First-principles data

Compound & Space group & System & Theory & Remark & Result \\
\hline
Pd$_{5}$Au$_{7}$ & - & thin film exposing the (100) face, ~13 Å slab cut parallel to the {10-12} planes of the hexagonal parent structure & HISS & - & theoretical band gap 0.00 eV \\
CsSnF$_{2}$Br(010) surface & Cm, No. 8 & 10.7 Å slab & HSE12s & - & ionization potential 6.16 eV \\
MnFe$_{4}$(0001) surface & R$\bar{3}$m, No. 166 & 4.0 Å slab & r2SCAN & - & density of states within about 0.2 eV of the Fermi level 0.954 states/eV per atom; spin polarisation near the Fermi level -84.45 %; largest spin moment on one atom 3.466 μB \\
InGa3N3As & Cm & (010) surface, 7.0 Å film & r2SCAN+D4 & - & surface energy 0.68 J/m² \\
CoPd$_{2}$(100) surface & C2/m, No. 12 & 9.7 Å slab & HSE06 & doubtful: the cells may be in different spin or electronic states, so their differences needn't come from the stated change & net moment 0.95 μB per atom \\
Ca$_{2}$Ag$_{3}$AlSn$_{4}$ & C222, No. 21 & tin-site lead (site 3 of 3), 1-in-12 replacement & PBEsol & - & density of states within about 0.4 eV of the Fermi level 0.224 states/eV per atom \\
La$_{2}$Rh$_{4}$ZnGa$_{3}$ & P$\bar{4}$m2, No. 115 & neutral gallium-site vacancy (5-fold site), 30-atom supercell & rev-vdW-DF2 & - & density of states within about 0.4 eV of the Fermi level 0.492 states/eV per atom \\
As$_{2}$S$_{2}$Se & P2$_{1}$/c, No. 14 & 2D sheet, 2-layer & rVV10 & - & ionization potential 5.65 eV \\
Rb$_{2}$ThPbS$_{4}$ & P2/m, No. 10 & - & GAM & - & theoretical widest gap near the Fermi level 2.245 eV; theoretical gap between filled and empty levels 2.245 eV \\
NaCNS(110) surface & Pnma, No. 62 & 9.6 Å slab & HSE12s & - & theoretical smallest direct gap 4.463 eV \\
Zr2TiSn2Se10 & C2/m & - & r2SCAN+D3(BJ) & - & lattice constant a 23.34 Å; lattice constant b 3.756 Å; lattice constant c 8.919 Å \\
SrNi$_{2}$Al$_{9}$ & P6/mmm, No. 191 & nickel-site copper, 1-in-12 replacement & PBEsol & - & substitution energy 1.56 eV \\
ScAlN$_{2}$(001) surface & P4/nmm, No. 129 & 8.4 Å slab & HSE06 & - & theoretical band gap 1.91 eV \\
Cu$_{4}$SnSb & F$\bar{4}$3m, No. 216 & - & BEEF-vdW & - & density of states within about 0.4 eV of the Fermi level 0.330 states/eV per atom \\
MnPtGe & P-6m2 & - & PBEsol & - & energy of formation -0.28 eV per atom \\
CoPSe & Pca21 & Si substituting for P, 1 in 8 & MS0 & doubtful: it includes the strain energy of another functional's geometry & substitution energy 1.65 eV \\
LaY$_{2}$Lu$_{3}$O$_{9}$ & Cm, No. 8 & neutral lutetium-site vacancy (site 2 of 3), supercell size: 30 atoms, reference: pure elements & HSE06 & - & defect formation energy 13.40 eV \\
YGa$_{2}$Sb & P4/mmm, No. 123 & - & r2SCAN-L & - & density of states within about 0.4 eV of the Fermi level 0.367 states/eV per atom \\
stannite copper cobalt tin selenide & - & tin-site germanium, 1-in-4 replacement & HSE06 & - & theoretical widest gap near the Fermi level 1.210 eV; theoretical gap between filled and empty levels 1.210 eV; net spin moment of the cell 0.000 μB; largest spin moment on one atom 2.580 μB \\
IrPd$_{2}$Zn$_{5}$(100) surface & I4/mmm, No. 139 & 3.9 Å slab & PBEsol & - & work function 4.34 eV \\
NbF$_{4}$ (niobium tetrafluoride) & I4/mmm, No. 139 & 2D sheet, 3-layer & rVV10 & - & cleavage energy 0.45 J/m² \\
K$_{2}$CuCoH$_{6}$(11$\bar{2}$0) surface & P$\bar{3}$m1, No. 164 & 11.1 Å slab & r2SCAN & - & surface energy 0.43 J/m² \\
Sr2Bi2O2Te3 & C2/m & - & r2SCAN+D4 & - & energy of formation -1.54 eV per atom \\
Mg$_{2}$Sc$_{2}$Ir$_{4}$B(101) surface & I4/mmm, No. 139 & 14.0 Å slab & r2SCAN & - & surface energy 1.63 J/m² \\